DFT results

PBEsol ΔSCF on r2SCAN+rVV10 geometries gives a surface Zn atom (bonded to 3 O, and to Cl of the adsorbate; level with the adsorbate-free surface's top heavy atom; one of 4 alike) beside the adsorbed product of the step HfCl4 → HfCl3* + Cl* on bare w-ZnO(10-10) (coverage 0.75 per nm²) (remark: its lab check passed, but had no case like this; its calibration, in a metal, may not carry over; the product may have lower forms) a BE(Zn 2p3/2) relative to E_vac of the surface prior to adsorption (single-line experimental calibration) of 1026.43 eV.
r2SCAN ΔSCF on r2SCAN+rVV10 geometries predicts that a surface Zn atom (bonded to 3 O, and to Cl of the adsorbate; 1.7 Å below the adsorbate-free surface's top heavy atom) beside reacted Si2Cl6 (split into Cl5Si2 (on O and Zn) and Cl (on Ga)) on bare a-InGaZnO4 surface (coverage 0.86 per nm²) (remark: its lab check passed, but had no case like this; one small patch, and a learned potential made the glass; its calibration, in a metal, may not carry over; other products may be lower) has a BE(Zn 2p3/2) relative to E_vac of the surface prior to adsorption (single-line experimental calibration) of 1027.66 eV.
PBEsol ΔSCF on r2SCAN+rVV10 geometries predicts that a Zn atom (in C2H5Zn; bonded to C, and to 3 Cu of the surface) of reacted ZnEt2 (split into C2H5Zn (on Cu) and C2H5 (on Cu)) on bare Cu(111) (coverage 0.67 per nm²) (remark: its lab check passed, but had no case like this; its calibration, in a metal, may not carry over; other products may be lower) has a BE(Zn 2p3/2) relative to the Fermi edge with single-line experimental calibration of 1021.26 eV.
r2SCAN ΔSCF on r2SCAN+rVV10 geometries predicts that a Zn atom (bonded to 4 Mo of the surface) of the adsorbed product of the step ZnEt* → Zn* + Et* (earlier: ZnEt2 dissociates at its bond to Et) on adsorbate-free Mo (110) facet (coverage 0.89 per nm²) (remark: its lab check passed, but had no case like this; its calibration, in a metal, may not carry over; the product may have lower forms) has a BE(Zn 2p3/2) relative to the Fermi edge with single-line experimental calibration of 1021.06 eV.